{"formula": "α-Ga2O3", "sg": "R-3c", "case": "(0001) surface, 4.5 Å film", "xc": "PBE+D3", "EA [eV]": 3.94, "expt.": "Ga2O3 (C2/m): electron affinity = 4 eV"}